Simulation summary

formula & space group & system & theory & paramagnetic DMFT band gap [eV] & maximum persistent local moment μ$_{loc}$ (one Cartesian component, paramagnetic DMFT) [μ_B] & highest DMFT-calculated instantaneous local moment along the quantization axis [μ_B] \\
\hline
tetragonal MnV$_2$O$_4$ & I4$_1$/a, no. 88 & double counting: following, kelvin: 600 & PBEsol+DMFT at 600 K with no U on the anions, paramagnetic & 0.0 & 4.7 & 4.77 \\